r²SCAN+rVV10 on rescaled rev-vdW-DF2 geometries predicts that one tantalum atom incorporated on the silicon sublattice of CoSi2 at 3.8 Å below the Co/Si-terminated (110) face (remark: the same calculation in rev-vdW-DF2 missed its lab check on pure metals) has a formation energy of substitutional Ta on the Si site (referenced to the elemental solids) of 0.62 eV.
r²SCAN gives Y substituted at the Ru position in non-crystalline Ru46W28N26 (averaged over sites) (remark: not checked against measurements; a learned potential made the glass; the glass settled further at some sites; only 2 sites gave a value) a site-substitution energy against elemental bulk Y and Ru of -0.37 eV.
BEEF-vdW on rescaled rev-vdW-DF2 geometries gives a single Ir_Al defect 4.0 Å beneath the Al-terminated Al3Ta(110) surface (remark: the same calculation in rev-vdW-DF2 missed its lab check on pure metals) a formation energy of substitutional Ir on the Al site (referenced to the elemental solids) of 0.56 eV.
rev-vdW-DF2 predicts that Ir in place of one Ti atom 0.2 Å below the Si/Ti-terminated Ti5Si3(0001) surface (remark: this method missed its lab check on pure metals) has a formation energy of substitutional Ir on the Ti site (referenced to the elemental solids) of -0.64 eV and a segregation energy relative to the equivalent site 5.1 Å below the surface (negative if this site is favored) of -1.04 eV.